At the PBEsol level, TiCrO$_{4}$ (100) (#31) (8.7 Å thick) shows a nearest-neighbor distance averaged over all atoms of 1.784 Å, a geometric slab thickness excluding atomic radii of 7.965 Å and a shortest interatomic contact of 1.662 Å.
At the PBE level, Cu$_{2}$Al$_{3}$ (10-10) (#164) (10.8 Å thick) shows a nearest-neighbor distance averaged over all atoms of 2.481 Å, a geometric slab thickness excluding atomic radii of 9.636 Å and a shortest interatomic contact of 2.456 Å.
According to r2SCAN, the (11-20) surface of RuPt (P-6m2) (5.5 Å film) has a nearest-neighbor distance averaged over all atoms of 2.561 Å, a geometric slab thickness excluding atomic radii of 4.022 Å and a shortest interatomic contact of 2.504 Å.
At the PBE level, the (001) surface of CdO (Fm-3m) (4.8 Å film) shows a nearest-neighbor distance averaged over all atoms of 2.369 Å, a geometric slab thickness excluding atomic radii of 2.394 Å and a shortest interatomic contact of 2.369 Å.
According to rev-vdW-DF2, a sheet of GeSb$_{2}$Se$_{2}$Te$_{2}$ (#160) (N = 2 layers) has a nearest-neighbor distance averaged over all atoms of 2.878 Å, a vertical height h between the lowest and highest atoms of 24.43 Å and an average interlayer spacing of 13.50 Å.
According to r2SCAN, In$_{4}$GaAlN$_{6}$ (010) (#8) (15.3 Å thick) has a nearest-neighbor distance averaged over all atoms of 1.987 Å, a geometric slab thickness excluding atomic radii of 13.61 Å and a shortest interatomic contact of 1.869 Å.
According to PBEsol, KNaSe (110) (#216) (5.2 Å thick) has a nearest-neighbor distance averaged over all atoms of 2.950 Å, a geometric slab thickness excluding atomic radii of 3.347 Å and a shortest interatomic contact of 2.825 Å.
According to PBEsol, a (010) film of CoTe2 (about 9 Å thick, with S for the outermost Te) has a nearest-neighbor distance averaged over all atoms of 2.365 Å, a vertical height h between the lowest and highest atoms of 7.248 Å and a d$_{NN}$ between a substituted site and the rest of the film of 2.172 Å.
According to PBEsol, the (001) surface of CoPdSi2 (P21) (4.6 Å film) has a nearest-neighbor distance averaged over all atoms of 2.324 Å, a geometric slab thickness excluding atomic radii of 2.942 Å and a shortest interatomic contact of 2.284 Å.
According to PBEsol, L10 PdNi (110) (3.8 Å thick) has a nearest-neighbor distance averaged over all atoms of 2.452 Å, a geometric slab thickness excluding atomic radii of 1.992 Å and a shortest interatomic contact of 2.411 Å.
According to PBEsol, rock-salt zirconium mononitride (001) (13.7 Å thick) has a nearest-neighbor distance averaged over all atoms of 2.225 Å, a geometric slab thickness excluding atomic radii of 11.50 Å and a shortest interatomic contact of 2.132 Å.
At the PBE+D3(BJ) level, a sheet of PtSSe (#11) (N = 2 layers) shows a nearest-neighbor distance averaged over all atoms of 2.431 Å, a vertical height h between the lowest and highest atoms of 7.552 Å and an average interlayer spacing of 4.922 Å.
At the PBE level, the (010) surface of GeSi2C2Sn (Cm) (3.5 Å film) shows a nearest-neighbor distance averaged over all atoms of 1.937 Å, a geometric slab thickness excluding atomic radii of 3.733 Å and a shortest interatomic contact of 1.773 Å.
According to PBEsol, fcc cesium (110) (13.4 Å thick) has a nearest-neighbor distance averaged over all atoms of 5.362 Å, a geometric slab thickness excluding atomic radii of 10.73 Å and a shortest interatomic contact of 5.361 Å.
According to PBE, TiCoSi (001) (#62) (6.9 Å thick) has a nearest-neighbor distance averaged over all atoms of 2.360 Å, a geometric slab thickness excluding atomic radii of 5.597 Å and a shortest interatomic contact of 2.248 Å.
According to PBE, TiTaAl$_{4}$ (010) (#38) (7.9 Å thick) has a nearest-neighbor distance averaged over all atoms of 2.727 Å, a geometric slab thickness excluding atomic radii of 6.139 Å and a shortest interatomic contact of 2.663 Å.
According to PBE, PtCuAl$_{4}$ (100) (#97) (12.3 Å thick) has a nearest-neighbor distance averaged over all atoms of 2.535 Å, a geometric slab thickness excluding atomic radii of 10.77 Å and a shortest interatomic contact of 2.483 Å.
At the PBE level, YSc$_{2}$Al$_{2}$N$_{5}$ (100) (#12) (9.2 Å thick) shows a nearest-neighbor distance averaged over all atoms of 1.996 Å, a geometric slab thickness excluding atomic radii of 7.928 Å and a shortest interatomic contact of 1.826 Å.
According to PBEsol, a (11-20) film of WTiC2 (about 8 Å thick ({110} on the underlying cubic axes), with Nb for the outermost Ti) has a nearest-neighbor distance averaged over all atoms of 2.092 Å, a vertical height h between the lowest and highest atoms of 6.296 Å and a d$_{NN}$ between a substituted site and the rest of the film of 2.086 Å.
At the PBE level, a (100) film of SrZnPF (thickness ~8 Å, Ni replacing the outermost Zn atoms) shows a nearest-neighbor distance averaged over all atoms of 2.330 Å, a vertical height h between the lowest and highest atoms of 6.641 Å and a d$_{NN}$ between a substituted site and the rest of the film of 2.180 Å.
At the PBE level, a (10-10) film of cobalt (thickness ~11 Å, Fe replacing the outermost Co atoms) shows a nearest-neighbor distance averaged over all atoms of 2.460 Å, a vertical height h between the lowest and highest atoms of 9.247 Å and a d$_{NN}$ between a substituted site and the rest of the film of 2.457 Å.
According to LDA, Pd$_{2}$HgCoO$_{4}$ (100) (#12) (11.8 Å thick) has a nearest-neighbor distance averaged over all atoms of 1.890 Å, a geometric slab thickness excluding atomic radii of 11.37 Å and a shortest interatomic contact of 1.791 Å.
According to PBEsol, the (010) surface of AuIn2Sn2 (Fmm2) (7.3 Å film) has a nearest-neighbor distance averaged over all atoms of 3.017 Å, a geometric slab thickness excluding atomic radii of 5.102 Å and a shortest interatomic contact of 2.854 Å.
At the PBEsol level, Sc$_{3}$CoC$_{4}$ (100) (#71) (3.4 Å thick) shows a nearest-neighbor distance averaged over all atoms of 1.766 Å, a geometric slab thickness excluding atomic radii of 3.481 Å and a shortest interatomic contact of 1.391 Å.
At the PBEsol level, SrZn$_{2}$Sb$_{2}$ (11-20) (#164) (6.7 Å thick) shows a nearest-neighbor distance averaged over all atoms of 2.765 Å, a geometric slab thickness excluding atomic radii of 4.841 Å and a shortest interatomic contact of 2.624 Å.
According to PBE, YScIn$_{2}$N$_{4}$ (010) (#12) (6.7 Å thick) has a nearest-neighbor distance averaged over all atoms of 2.163 Å, a geometric slab thickness excluding atomic radii of 5.470 Å and a shortest interatomic contact of 2.099 Å.
At the r2SCAN level, the (001) surface of LaNiSi2 (Cmcm) (6.1 Å film) shows a nearest-neighbor distance averaged over all atoms of 2.521 Å, a geometric slab thickness excluding atomic radii of 4.310 Å and a shortest interatomic contact of 2.274 Å.
At the r2SCAN level, FeSi-type osmium monosilicide (001) (#198) (7.2 Å thick) shows a nearest-neighbor distance averaged over all atoms of 2.389 Å, a geometric slab thickness excluding atomic radii of 5.551 Å and a shortest interatomic contact of 2.335 Å.
At the PBEsol level, Si$_{2}$CGe (100) (#31) (8.4 Å thick) shows a nearest-neighbor distance averaged over all atoms of 1.997 Å, a geometric slab thickness excluding atomic radii of 8.118 Å and a shortest interatomic contact of 1.805 Å.
At the PBEsol level, fcc palladium (111) (11.2 Å thick) shows a nearest-neighbor distance averaged over all atoms of 2.734 Å, a geometric slab thickness excluding atomic radii of 8.926 Å and a shortest interatomic contact of 2.730 Å.
At the PBEsol level, scandium sesquisulfide (010) (#12) (16.4 Å thick) shows a nearest-neighbor distance averaged over all atoms of 2.503 Å, a geometric slab thickness excluding atomic radii of 14.60 Å and a shortest interatomic contact of 2.427 Å.
At the PBEsol level, the (001) surface of TaFeP (Pnma) (10.3 Å film) (remark: doubtful) shows a nearest-neighbor distance averaged over all atoms of 2.337 Å, a geometric slab thickness excluding atomic radii of 9.076 Å and a shortest interatomic contact of 2.203 Å.